First-principles data

* substitutional Li on the Ir site in amorphous Ir45Ta55, site-averaged: DFT-r2SCAN (remark: not checked against measurements; a learned potential made the glass; only 1 site gave a value; sites were chosen for an easy hop of the host's atom) barrier to hop into a neighbouring Ir vacancy 1.08 eV